DFT results

We ran r²SCAN ΔSCF on r²SCAN+rVV10 geometries on a C atom (bonded to 3 H and Pt; C-Pt 2.03 Å; one of 2 alike) of intact adsorbed Pt(MeCp)Me3 on bare β-Si3N4 (0001) surface (adsorbed at a surface density of 0.67 × 10¹⁴ per cm²) (remark: its lab check passed, but had no case like this; the surface is metastable, as it has a lower form; partly dissociated, with a bond stretched by over 18%; at best metastable, as a reacted form is lower) and found that its C 1s binding energy (referenced to the vacuum level of the adsorbate-free surface, calibrated to one measured line) is 289.34 eV. We ran r²SCAN ΔSCF on r²SCAN+rVV10 geometries on a C atom (bonded to 2 O, and to O and Zr of the surface) of intact adsorbed CO2 on hydroxylated monoclinic ZrO2(-111), with 4.5 bridging OH per nm² (coverage 0.75 per nm²) (remark: its lab check passed, but had no case like this; a bond of the surface opens; less sure, as electrons probably drifted into a level that the hole pulls down) and found that its C 1s binding energy (referenced to the vacuum level of the adsorbate-free surface, calibrated to one measured line) is 294.39 eV. We ran HSE06 ΔSCF on r²SCAN+rVV10 geometries on a C atom (in C5H7CuO2; bonded to 3 H and C; one of 2 alike) of the adsorbed product of the step O-H* + Cu(acac)2 → O-Cu(acac)* + Hacac on α-cristobalite SiO2(101) surface with 4.9 single silanol groups per nm² (adsorbed at a surface density of 0.61 × 10¹⁴ per cm²) (remark: its lab check passed, but had no case like this; the product may have lower forms) and found that its C 1s binding energy (referenced to the vacuum level of the adsorbate-free surface, calibrated to one measured line) is 290.93 eV. We ran r²SCAN ΔSCF on r²SCAN+rVV10 geometries on a C atom (bonded to 3 H and C) of intact adsorbed EtSH on wurtzite ZnO(10-10) fluorinated to 11.9 F/nm² (adsorbed at a surface density of 0.75 × 10¹⁴ per cm²) (remark: its lab check passed, but had no case like this; the surface is metastable, as it has a lower form; a bond of the surface opens) and found that its C 1s binding energy (referenced to the vacuum level of the adsorbate-free surface, calibrated to one measured line) is 291.42 eV. When a C atom (in CH3Cl2Si; bonded to 3 H and Si) of reacted SiMeCl3 (split into CH3Cl2Si (on O) and Cl (on Hf)) on amorphous HfO2 with 6.7 OH groups/nm² (adsorbed at a surface density of 0.84 × 10¹⁴ per cm²) is calculated with PBEsol ΔSCF on r²SCAN+rVV10 geometries (remark: its lab check passed, but had no case like this; one small patch, and a learned potential made the glass; other products may be lower), the C 1s binding energy (referenced to the vacuum level of the adsorbate-free surface, calibrated to one measured line) is 289.01 eV. We ran PBEsol ΔSCF on r²SCAN+rVV10 geometries on a C atom (in C2H6Al; bonded to 3 H and Al; C-Al 1.95 Å) of the adsorbed product of the step O-H* + AlMe3 → O-AlMe2* + CH4 on O/TiN(111) (1 ML in bulk-continuation N sites, 1/3 of the O present as OH) (adsorbed at a surface density of 1.08 × 10¹⁴ per cm²) (remark: its lab check passed, but had no case like this; an idealized termination; the product may have lower forms; the hole is probably overscreened in this small cell) and found that its C 1s BE (vs. E_F, one-point calibration to experiment) is 283.44 eV. We ran r²SCAN ΔSCF on r²SCAN+rVV10 geometries on a C atom (bonded to 3 H and C) of intact adsorbed Si(nPr)(OMe)3 on Ru(0001) with a quarter monolayer of atomic oxygen adsorbed at hcp hollows in a (2×2) arrangement (adsorbed at a surface density of 0.57 × 10¹⁴ per cm²) (remark: its lab check passed, but had no case like this) and found that its C 1s BE (vs. E_F, one-point calibration to experiment) is 284.52 eV. When a C atom (bonded to H, O and 2 C; C-O 1.42 Å, C-C 1.52 Å) of intact adsorbed Ti(OiPr)4 on clean Cu(111) surface (adsorbed at a surface density of 0.67 × 10¹⁴ per cm²) is calculated with r²SCAN ΔSCF on r²SCAN+rVV10 geometries (remark: its lab check passed, but had no case like this; the hole is probably overscreened in this small cell; a charge-transfer final state, so the main line may lie higher), the C 1s BE (vs. E_F, one-point calibration to experiment) is 287.95 eV.